DFT results

When an O atom (bonded to 2 In and 1 Zn; 3.26 Å from the defect) at an O vacancy holding one H (charge +1; as H on metal; the missing O was bonded to 1 In and 3 Zn; nearest metals Zn at 1.9 Å, Zn at 1.9 Å, Zn at 2.3 Å, In at 2.4 Å and Ga at 3.6 Å) in amorphous InGaZnO4 (cooled at 270 K/ps) is calculated with r2SCAN (remark: not checked against measurements; a learned potential made the glass; without the cell's charged background, about 0.2 eV higher per unit of positive charge; with the core hole its sign may differ), the initial-state O 1s binding-energy shift (relative to its element's mean in the defect-free film) is -0.23 eV and the initial-state O 1s binding-energy shift (relative to the same atom without the defect) is 0.11 eV.
When an O atom (bonded to 1 Ga and 2 Zn; 2.51 Å from the defect) at an O vacancy holding one H (charge +1; as H on metal; the missing O was bonded to 1 In, 2 Ga and 1 Zn; nearest metals Ga at 1.8 Å, Ga at 2.1 Å, In at 2.2 Å, Zn at 2.4 Å and Zn at 3.6 Å) in amorphous oxide with a metal composition of In:Ga:Zn = 1:2:1 is calculated with r2SCAN (remark: not checked against measurements; a learned potential made the glass; without the cell's charged background, about 0.2 eV higher per unit of positive charge; with the core hole its sign may differ), the initial-state O 1s binding-energy shift (relative to its element's mean in the defect-free film) is -0.12 eV and the initial-state O 1s binding-energy shift (relative to the same atom without the defect) is 0.24 eV.